formula & case & theory & remark & result \\
\hline
pristine (10-10) face of AlN & ordered monolayer of the carboxylic acid C13H26O2 (R-COOH → RCOO* + H*, R = dodecyl, H* on a surface anion), molecules packed at 2.59 per nm², 2 to a cell & optB88-vdW on rev-vdW-DF2 geometries & this kind of calculation missed its lab check; such changes were mostly too negative & WF shift vs. uncoated substrate (flat-band vacuum-level step) -1.49 eV \\
bare θ-TaN(0001), ending in Ta & ordered monolayer of the amine C4H11N (R-NH2 → RNH2*, R = butyl), molecules packed at 5.38 per nm², 2 to a cell & optB88-vdW on rev-vdW-DF2 geometries & this kind of calculation missed its lab check; such changes were mostly too negative; noisy by about 0.05 eV & coating-induced work function change -3.15 eV \\
bare Al(111) & ordered monolayer of the thiol C6H6S (R-SH → RS* + ½ H2, R = phenyl), 4.15 molecules per nm², 2 per cell & BEEF-vdW on rev-vdW-DF2 geometries & this kind of calculation missed its lab check; such changes were mostly too negative; a thicker slab binds a little more weakly & coating-induced work function change -0.59 eV \\
adsorbate-free Au(111) surface & ordered monolayer of the thiol C11H24OS (R-SH → RS* + ½ H2, R = 11-hydroxyundecyl), molecules packed at 3.92 per nm², 2 to a cell & optB88-vdW on rev-vdW-DF2 geometries & this kind of calculation missed its lab check; without the metal adatoms that real thiolates bind; such changes were mostly too negative; noisy by about 0.05 eV; without the herringbone reconstruction & coating-induced work function change -1.16 eV \\
bare CoSi2(111), ending in a Si-Co-Si trilayer & ordered monolayer of the carboxylic acid C7H6O2 (R-COOH → RCOO* + ½ H2, R = phenyl), molecules packed at 4.1 per nm², 2 to a cell & optB88-vdW on rev-vdW-DF2 geometries & this kind of calculation missed its lab check; such changes were mostly too negative; noisy by about 0.05 eV & coating-induced work function change -2.51 eV \\
bare TiN(100) & ordered monolayer of the amine C10H6F17N (R-NH2 → RNH2*, R = 1H,1H,2H,2H-perfluorodecyl), 3.74 molecules per nm², 2 per cell & rev-vdW-DF2 & this kind of calculation missed its lab check; such changes were mostly too negative & coating-induced work function change -0.22 eV \\
pristine (110) face of RuAl & ordered monolayer of the amine C18H39N (R-NH2 → RNH2*, R = octadecyl), molecules packed at 5.32 per nm², 2 to a cell & BEEF-vdW on rev-vdW-DF2 geometries & this kind of calculation missed its lab check; r2SCAN+rVV10's magnetism here may be an artefact; such changes were mostly too negative; its size may be too small, as electrons may leak into the layer & coating-induced work function change -3.05 eV \\
bare β-Ga2O3(010) & ordered monolayer of the phosphonic acid C8H19O3P (R-PO(OH)2 → RPO3H* + H*, R = octyl, H* on a surface anion), 2.91 molecules per nm², 2 per cell & optB88-vdW on rev-vdW-DF2 geometries & this kind of calculation missed its lab check; such changes were mostly too negative; protons moved, so the layer isn't quite the equation's product; includes a rearrangement of the surface & WF shift vs. uncoated substrate (flat-band vacuum-level step) -1.08 eV \\
bare W₂N(001) crystallizing in the tetragonal β-Mo₂N type & ordered monolayer of the amine C4H11N (R-NH2 → RNH2*, R = butyl), molecules packed at 5.46 per nm², 1 to a cell & rev-vdW-DF2 & this kind of calculation missed its lab check; such changes were mostly too negative; its size may be too small, as electrons can leak through the layer & coating-induced work function change -2.54 eV \\
bare rutile GeO2(110) & ordered monolayer of the sulfonic acid C8H18O3S (R-SO3H → RSO3* + H*, R = octyl, H* on a surface anion), 3.74 molecules per nm², 2 per cell & rev-vdW-DF2 & this kind of calculation missed its lab check; sensitive to the slab's thickness; such changes were mostly too negative & WF shift vs. uncoated substrate (flat-band vacuum-level step) -1.57 eV \\
uncoated rutile-phase SnO₂(110) & ordered monolayer of the carboxylic acid C12H25NO2 (R-COOH → RCOO* + H*, R = 11-aminoundecyl, H* on a surface anion), molecules packed at 4.66 per nm², 2 to a cell & rev-vdW-DF2 & this kind of calculation missed its lab check; sensitive to the slab's thickness; such changes were mostly too negative; not every molecule is bonded to the surface; protons moved, so the layer isn't quite the equation's product & WF shift vs. uncoated substrate (flat-band vacuum-level step) -3.23 eV \\
pristine (10-10) face of GaN & ordered monolayer of the alcohol C4H10O (R-OH → RO* + H*, R = butyl, H* on a surface anion), molecules packed at 3.04 per nm², 1 to a cell & optB88-vdW on rev-vdW-DF2 geometries & this kind of calculation missed its lab check; such changes were mostly too negative & WF shift vs. uncoated substrate (flat-band vacuum-level step) -0.34 eV \\
bare MgO(100) & ordered monolayer of the carboxylic acid C11H5F17O2 (R-COOH → RCOO* + H*, R = 1H,1H,2H,2H-perfluorodecyl, H* on a surface anion), 3.25 molecules per nm², 2 per cell & rev-vdW-DF2 & this kind of calculation missed its lab check; such changes were mostly too negative & WF shift vs. uncoated substrate (flat-band vacuum-level step) 2.40 eV \\
adsorbate-free Ag(111) surface & ordered monolayer of the phosphonic acid C6H7O3P (R-PO(OH)2 → RPO3H* + ½ H2, R = phenyl), molecules packed at 4.63 per nm², 2 to a cell & rev-vdW-DF2 & this kind of calculation missed its lab check; such changes were mostly too negative & coating-induced work function change -0.82 eV \\
bare Nb(110) & ordered monolayer of the thiol C6H6S (R-SH → RS* + ½ H2, R = phenyl), 5.21 molecules per nm², 2 per cell & optB88-vdW on rev-vdW-DF2 geometries & this kind of calculation missed its lab check; such changes were mostly too negative; noisy by about 0.05 eV & coating-induced work function change -1.89 eV \\
adsorbate-free Pt(111) surface & ordered monolayer of the phosphonic acid C4H11O3P (R-PO(OH)2 → RPO3* + H2, R = butyl), molecules packed at 3.75 per nm², 1 to a cell & optB88-vdW on rev-vdW-DF2 geometries & this kind of calculation missed its lab check; such changes were mostly too negative; noisy by about 0.05 eV & coating-induced work function change -1.37 eV \\
adsorbate-free Ir(111) surface & ordered monolayer of the thiol C6H5F9S (R-SH → RS* + ½ H2, R = 1H,1H,2H,2H-perfluorohexyl), molecules packed at 2.62 per nm², 1 to a cell & BEEF-vdW on rev-vdW-DF2 geometries & this kind of calculation missed its lab check; such changes were mostly too negative & coating-induced work function change -0.40 eV \\
4H-SiC(0001), with one OH on each top Si atom & ordered monolayer of the silanetriol C6H8O3Si (O-H* + R-Si(OH)3 → O-Si(OH)2R* + H2O, R = phenyl), 4.07 molecules per nm², 2 per cell & rev-vdW-DF2 & this kind of calculation missed its lab check; on the hexagonally stacked one of this polytype's two terraces; such changes were mostly too negative; the silanes aren't cross-linked; the uncoated slab has two close forms, which differ in work function & WF shift vs. uncoated substrate (flat-band vacuum-level step) -0.09 eV \\
bare WC(0001), ending in W & ordered monolayer of the amine C12H27N (R-NH2 → RNH2*, R = dodecyl), molecules packed at 4.55 per nm², 1 to a cell & BEEF-vdW on rev-vdW-DF2 geometries & this kind of calculation missed its lab check; such changes were mostly too negative & coating-induced work function change -2.76 eV \\
α-quartz SiO₂(0001) slab with a geminal hydroxyl coverage of 9.7 OH/nm² & ordered monolayer of the aminosilane C22H49NSi (O-H* + R-SiMe2(NMe2) → O-SiMe2R* + HNMe2, R = octadecyl), molecules packed at 3.25 per nm², 2 to a cell & r2SCAN+rVV10 on rev-vdW-DF2 geometries & this kind of calculation missed its lab check; such changes were mostly too negative & WF shift vs. uncoated substrate (flat-band vacuum-level step) -1.38 eV \\
pristine (-111) facet of monoclinic-phase ZrO₂ & ordered monolayer of the phosphonic acid C11H25O4P (R-PO(OH)2 → RPO3H* + H*, R = 11-hydroxyundecyl, H* on a surface anion), molecules packed at 4.51 per nm², 2 to a cell & r2SCAN+rVV10 on rev-vdW-DF2 geometries & this kind of calculation missed its lab check; such changes were mostly too negative; a proton has passed between the heads, so the equation gives their average form & WF shift vs. uncoated substrate (flat-band vacuum-level step) -0.77 eV \\
bare Ti(0001) & ordered monolayer of the thiol C18H38S (R-SH → RS* + ½ H2, R = octadecyl), 5.39 molecules per nm², 2 per cell & BEEF-vdW on rev-vdW-DF2 geometries & this kind of calculation missed its lab check; r2SCAN+rVV10's magnetism here may be an artefact; such changes were mostly too negative; without spin, though the layer may be magnetic & coating-induced work function change -2.02 eV \\
pristine α-Al₂O₃(1-102) & ordered monolayer of the amine C8H19N (R-NH2 → RNH2*, R = octyl), molecules packed at 4.11 per nm², 1 to a cell & optB88-vdW on rev-vdW-DF2 geometries & this kind of calculation missed its lab check; such changes were mostly too negative & WF shift vs. uncoated substrate (flat-band vacuum-level step) -2.20 eV \\
adsorbate-free Mo(110) surface & ordered monolayer of the phosphonic acid C11H26NO3P (R-PO(OH)2 → RPO3H* + ½ H2, R = 11-aminoundecyl), molecules packed at 4.77 per nm², 1 to a cell & optB88-vdW on rev-vdW-DF2 geometries & this kind of calculation missed its lab check; such changes were mostly too negative; noisy by about 0.05 eV; its size may be too small, as electrons can leak through the layer & coating-induced work function change -3.28 eV \\
bare tetragonal SrTiO3(001), TiO2-ended & ordered monolayer of the amine C12H27N (R-NH2 → RNH2*, R = dodecyl), molecules packed at 4.95 per nm², 3 to a cell & r2SCAN+rVV10 on rev-vdW-DF2 geometries & this kind of calculation missed its lab check; such changes were mostly too negative & WF shift vs. uncoated substrate (flat-band vacuum-level step) -2.89 eV \\
adsorbate-free Ta(110) surface & ordered monolayer of the phosphonic acid C7H9O3P (R-PO(OH)2 → RPO3H* + ½ H2, R = benzyl), molecules packed at 4.35 per nm², 2 to a cell & rev-vdW-DF2 & this kind of calculation missed its lab check; such changes were mostly too negative & coating-induced work function change -2.39 eV \\
pristine (110) face of RuO₂ & ordered monolayer of the amine C4H11N (R-NH2 → RNH2*, R = butyl), molecules packed at 3.4 per nm², 2 to a cell & BEEF-vdW on rev-vdW-DF2 geometries & this kind of calculation missed its lab check; r2SCAN+rVV10's magnetism here may be an artefact; such changes were mostly too negative; without spin, though the layer may be magnetic & coating-induced work function change -1.94 eV \\